DFT results

Crystal, Case, Method, Remark, Energy of the solute at its most stable segregation site minus that on a substitutional site in bulk Al3Sc [eV]
"substitutional Ti on Sc sites at the Al3Sc(111)/TaN(0001) interface (WC-type TaN, Ta-terminated)", "areal solute density 1/0.87 nm⁻², commensurate 1:4 surface cells, θ = 0°, ε(TaN) = -1.6%, -1.6%", RPBE, "not checked against measurements; an idealized interface, with no sites tried inside the TaN", -0.31